{"compound": "HfZrSi2", "system": "(100) film, about 11 Å thick (on the ordered crystal's own axes), with Ta for the outermost Zr", "method": "PBE", "mean nearest-neighbor separation [Å]": 2.626, "thickness between the outermost atoms [Å]": 9.095, "separation between a replacement atom and the closest atom in the rest of the thin film [Å]": 2.574}